{"formula": "SnCSi6", "sg": "I212121, No. 24", "xc": "DFT-PBEsol", "remark": "doubtful: the cell and its end members may not have kept one structure", "formation energy referenced to the P-4m2 phases of CSi3 and SnSi3 [meV atom⁻¹]": 34.14}